| Formula | System | Theory | Remark | Diffusion cross-section Q⁽¹⁾ at E = 100 eV [Å²] | Diffusion cross-section Q⁽¹⁾ at E = 300 eV [Å²] | Diffusion cross-section Q⁽¹⁾ at E = 1000 eV [Å²] | Diffusion cross-section Q⁽¹⁾ at E = 3000 eV [Å²] |
|---|---|---|---|---|---|---|---|
| isolated neutral Cr–Au atom pair | energy: CM frame, scattering: classical, potential: repulsive part, state: lowest found | scalar-relativistic ωB97M-V | not checked against measurements | 4.39 | 2.78 | 1.59 | 0.869 |
| isolated neutral P–Cd atom pair | energy: CM frame, scattering: classical, potential: repulsive part, state: lowest found | scalar-relativistic Hartree-Fock | not checked against measurements | 3.87 | 2.36 | 1.24 | 0.593 |
| isolated neutral Si–W atom pair | energy: CM frame, scattering: classical, potential: repulsive part, state: lowest found | scalar-relativistic ωB97M-V | not checked against measurements | 3.93 | 2.41 | 1.25 | 0.637 |
| isolated neutral He–Te atom pair | energy: CM frame, scattering: classical, potential: repulsive part, state: lowest found | scalar-relativistic ωB97M-V | not checked against measurements | 1.82 | 0.918 | 0.369 | 0.138 |
| isolated neutral Na–Sn atom pair | energy: CM frame, scattering: classical, potential: repulsive part, state: lowest found | scalar-relativistic ωB97M-V | not checked against measurements | 3.62 | 2.18 | 1.06 | 0.502 |
| isolated N⁰–N⁰ atom pair | energy: CM frame, scattering: classical, potential: repulsive part, state: lowest found | scalar-relativistic r²SCAN | not checked against measurements | 1.10 | 0.629 | 0.235 | 0.0775 |
| an isolated pair of neutral Tc and Hf atoms | lowest electronic state found, classical scattering by the repulsive part of the potential, by centre-of-mass energy | scalar-relativistic r²SCAN | not checked against measurements | 4.57 | 3.13 | 1.88 | 1.06 |
| isolated neutral Al–Cu atom pair | energy: CM frame, scattering: classical, potential: repulsive part, state: lowest found | scalar-relativistic CCSD(T) | not checked against measurements | 2.84 | 1.72 | 0.843 | 0.389 |